| formula | functional | remark | harmonic phonon specific heat at 100 K [J/(g K)] | harmonic phonon specific heat at 150 K [J/(g K)] | harmonic phonon specific heat at 200 K [J/(g K)] | harmonic phonon specific heat at 250 K [J/(g K)] | harmonic phonon specific heat at 300 K [J/(g K)] | harmonic phonon specific heat at 400 K [J/(g K)] |
|---|---|---|---|---|---|---|---|---|
| amorphous Ni0.61Pt0.22B0.17 | r2SCAN | a learned potential made the glass | 0.163 | 0.215 | 0.244 | 0.262 | 0.274 | 0.288 |